Computed values

With DFT-LDA, we obtain for tetragonal MgCdSeS (space group I41md) a longitudinal speed of sound in a polycrystal of 5.167 km/s, a transverse speed of sound in a polycrystal of 2.912 km/s and an elastic Debye temperature of 357.3 K.
With DFT (PBEsol), we obtain for orthorhombic TaTi2Ni6Al3 (space group Immm) a longitudinal speed of sound in a polycrystal of 5.830 km/s, a transverse speed of sound in a polycrystal of 2.722 km/s and an elastic Debye temperature of 392.2 K.
Calculations on cubic TiIr7 (space group Fm-3m) with SevenNet-l3i5 (machine-learned potential) yield a longitudinal speed of sound in a polycrystal of 5.071 km/s, a transverse speed of sound in a polycrystal of 2.525 km/s and an elastic Debye temperature of 346.6 K.
Calculations on cubic LiTiRuSb (space group F-43m) with PET-OMat-S+D3(BJ) (machine-learned potential) yield a longitudinal speed of sound in a polycrystal of 5.636 km/s, a transverse speed of sound in a polycrystal of 3.058 km/s and an elastic Debye temperature of 414.2 K.
With PET-MAD-S 1.6 (machine-learned potential), we obtain for cubic MgTiAuLi (space group F-43m) a longitudinal speed of sound in a polycrystal of 4.424 km/s, a transverse speed of sound in a polycrystal of 2.389 km/s and an elastic Debye temperature of 311.7 K.
Calculations on Be2Zn4Se2TeS3 (space group Cm) with DFT (PBEsol) yield a longitudinal speed of sound in a polycrystal of 5.097 km/s, a transverse speed of sound in a polycrystal of 2.798 km/s and an elastic Debye temperature of 343.3 K.
With PET-OMAD-S (machine-learned potential), we obtain for cubic Be4IrGa (space group F-43m) a longitudinal speed of sound in a polycrystal of 6.233 km/s, a transverse speed of sound in a polycrystal of 3.809 km/s and an elastic Debye temperature of 590.5 K.
With DFT (PBEsol), we obtain for tetragonal BeMg2CdTe4 (space group P-42m) a longitudinal speed of sound in a polycrystal of 3.708 km/s, a transverse speed of sound in a polycrystal of 1.866 km/s and an elastic Debye temperature of 199.7 K.
Calculations on Nb6RuIr (space group Pm-3) with r2SCAN meta-GGA yield a longitudinal speed of sound in a polycrystal of 5.927 km/s, a transverse speed of sound in a polycrystal of 3.127 km/s and an elastic Debye temperature of 404.7 K.
Calculations on cubic Ba3MgO (space group Pm-3m) with PET-OMAD-S (machine-learned potential) yield a longitudinal speed of sound in a polycrystal of 2.992 km/s, a transverse speed of sound in a polycrystal of 1.399 km/s and an elastic Debye temperature of 145.6 K.
Calculations on cubic YTiPdCu (space group F-43m) with HSE06 hybrid DFT (remark: doubtful: the cell is unstable against strain in DFT) yield a longitudinal speed of sound in a polycrystal of 4.303 km/s, a transverse speed of sound in a polycrystal of 2.066 km/s and an elastic Debye temperature of 259.6 K.
With DFT (PBEsol), we obtain for tetragonal Y2Hf2Ru3Ir (space group I4mm) a longitudinal speed of sound in a polycrystal of 4.743 km/s, a transverse speed of sound in a polycrystal of 2.521 km/s and an elastic Debye temperature of 321.1 K.
Calculations on triclinic AuInTeSe (space group P1) with DFT (PBEsol) yield a longitudinal speed of sound in a polycrystal of 2.261 km/s, a transverse speed of sound in a polycrystal of 1.176 km/s and an elastic Debye temperature of 129.6 K.
With DFT (PBEsol), we obtain for orthorhombic Zr3TaNi2 (space group Fmm2) a longitudinal speed of sound in a polycrystal of 4.656 km/s, a transverse speed of sound in a polycrystal of 2.016 km/s and an elastic Debye temperature of 264.0 K.
With PET-OMat-S (machine-learned potential), we obtain for cubic YAlF6 (space group Fm-3m) a longitudinal speed of sound in a polycrystal of 7.147 km/s, a transverse speed of sound in a polycrystal of 3.856 km/s and an elastic Debye temperature of 507.6 K.
With DFT (PBEsol), we obtain for tetragonal Sc6Zn2Al3In (space group I4mm) a longitudinal speed of sound in a polycrystal of 5.733 km/s, a transverse speed of sound in a polycrystal of 3.252 km/s and an elastic Debye temperature of 403.4 K.
With PET-OMAD-S (machine-learned potential), we obtain for MgY2Al (space group Fm-3m) a longitudinal speed of sound in a polycrystal of 4.832 km/s, a transverse speed of sound in a polycrystal of 2.795 km/s and an elastic Debye temperature of 319.2 K.
Calculations on orthorhombic HfTa3Pd2Sb6 (space group Fmm2) with DFT (PBEsol) yield a longitudinal speed of sound in a polycrystal of 4.259 km/s, a transverse speed of sound in a polycrystal of 2.147 km/s and an elastic Debye temperature of 262.8 K.
With PET-OMAD-S (machine-learned potential), we obtain for cubic ScIrSn (space group F-43m) a longitudinal speed of sound in a polycrystal of 4.070 km/s, a transverse speed of sound in a polycrystal of 1.680 km/s and an elastic Debye temperature of 205.9 K.
With DFT (PBEsol), we obtain for rhombohedral Ta2GaC (space group R-3m) a longitudinal speed of sound in a polycrystal of 4.777 km/s, a transverse speed of sound in a polycrystal of 2.397 km/s and an elastic Debye temperature of 330.8 K.
With DFT (PBEsol), we obtain for tetragonal Fe4Al3GaGe4 (space group I4mm) a longitudinal speed of sound in a polycrystal of 6.186 km/s, a transverse speed of sound in a polycrystal of 3.515 km/s and an elastic Debye temperature of 483.0 K.
Calculations on monoclinic Ta4P4TeSe3 (space group C2) with DFT (PBEsol) (remark: doubtful: it relaxed to a cell whose proportions differ from the given one's by over 8%) yield a longitudinal speed of sound in a polycrystal of 4.987 km/s, a transverse speed of sound in a polycrystal of 2.839 km/s and an elastic Debye temperature of 361.7 K.
Calculations on cubic Cu6SnSb (space group Fm-3m) with PET-OMat-S (machine-learned potential) yield a longitudinal speed of sound in a polycrystal of 4.045 km/s, a transverse speed of sound in a polycrystal of 1.770 km/s and an elastic Debye temperature of 242.9 K.
Calculations on cubic V6CuAu (space group Pm-3) with MACE-MPA-0 (machine-learned potential) yield a longitudinal speed of sound in a polycrystal of 4.740 km/s, a transverse speed of sound in a polycrystal of 2.260 km/s and an elastic Debye temperature of 315.2 K.
With DFT (PBEsol), we obtain for monoclinic Ta4CuAg3Al4 (space group P2/m) a longitudinal speed of sound in a polycrystal of 5.267 km/s, a transverse speed of sound in a polycrystal of 2.974 km/s and an elastic Debye temperature of 394.5 K.
With MACE-MPA-0 (machine-learned potential), we obtain for cubic AuNiSb (space group F-43m) a longitudinal speed of sound in a polycrystal of 3.236 km/s, a transverse speed of sound in a polycrystal of 1.094 km/s and an elastic Debye temperature of 139.1 K.
Calculations on AuSnSb (space group P213) with HSE06 hybrid DFT yield a longitudinal speed of sound in a polycrystal of 3.368 km/s, a transverse speed of sound in a polycrystal of 1.565 km/s and an elastic Debye temperature of 180.3 K.
With DFT (PBEsol), we obtain for CaMgAl (space group Imma) a longitudinal speed of sound in a polycrystal of 6.258 km/s, a transverse speed of sound in a polycrystal of 3.774 km/s and an elastic Debye temperature of 431.7 K.
With DFT (PBEsol), we obtain for orthorhombic Cs4CuAu2Ag (space group Pmm2) a longitudinal speed of sound in a polycrystal of 1.881 km/s, a transverse speed of sound in a polycrystal of 1.006 km/s and an elastic Debye temperature of 98.91 K.
Calculations on cubic Li4Ta3NbO12 (space group Im-3m) with SevenNet-0 (machine-learned potential) yield a longitudinal speed of sound in a polycrystal of 7.439 km/s, a transverse speed of sound in a polycrystal of 3.965 km/s and an elastic Debye temperature of 567.9 K.
Calculations on triclinic In4AlGaP2Sb4 (space group P1) with DFT (PBEsol) yield a longitudinal speed of sound in a polycrystal of 4.102 km/s, a transverse speed of sound in a polycrystal of 2.259 km/s and an elastic Debye temperature of 243.3 K.
Calculations on cubic La6Sn2ON (space group Fm-3m) with HSE06 hybrid DFT yield a longitudinal speed of sound in a polycrystal of 4.342 km/s, a transverse speed of sound in a polycrystal of 2.472 km/s and an elastic Debye temperature of 275.8 K.